First-principles data

r²SCAN+rVV10 run on SnCuO2 in Cm, sheet, 2 layers finished: cleavage energy E_cl = 0.49 J/m^2